## zinc-blende GaAs, Va_As–Mg_Ga, defect charge +1, electron spin 1/2, point symmetry close to C_3v
HSE06 results
remark: this charge is never the stable one; not fully relaxed
spin population summed over all As atoms: 0.21 electrons
spin population summed over all Ga atoms: 0.65 electrons
spin population summed over all Mg atoms: 0.14 electrons